First-principles data

At the DFT-r2SCAN level, SrAg<sub>2</sub>SiS<sub>4</sub> (No. 23) shows a m<sub>e</sub>* along a of 0.22 m₀, an electron effective mass m<sub>e</sub>* along the b direction of 0.31 m₀ and an electron effective mass along c of 0.48 m₀.
At the DFT-r2SCAN level, PbCd(SeO<sub>3</sub>)<sub>2</sub> (No. 148) shows an ab-plane effective electron mass of 0.76 m₀ and an electron effective mass along c of 0.66 m₀.
At the r2SCAN+U+rVV10 level, RbCaTiBr<sub>6</sub> (No. 15) shows a m<sub>e</sub>* along a of 9.9 m₀, an electron effective mass m<sub>e</sub>* along the b direction of 29 m₀ and an electron effective mass along c of 45 m₀.
According to DFT-r2SCAN, CsRbK<sub>2</sub>V<sub>2</sub>O<sub>7</sub> (No. 12) has a conduction-band effective mass at 16° from [101] of 3.2 m₀, a conduction-band effective mass at 6° from [10−1] of 4.5 m₀ and an electron effective mass m<sub>e</sub>* along the b direction of 4.9 m₀.